Calculations on a Zr atom (bonded to 1 H at 2.00 Å and 6 O at 2.05 to 2.21 Å; bonded to the added H; 1.6 Å into the orthorhombic Hf0.5Zr0.5O2 from the interface) at an O vacancy with added H (charge +1; 0.8 Å into the orthorhombic Hf0.5Zr0.5O2 from the interface) in a stack of orthorhombic Hf0.5Zr0.5O2(100) on amorphous SiO2 with HSE06 ΔSCF (remark: atoms' shifts narrowly missed their lab check; one small model of the interface; the alloy is an ordered stand-in) yield a Zr 3d binding energy shift with respect to the same atom without the defect of 0.57 eV.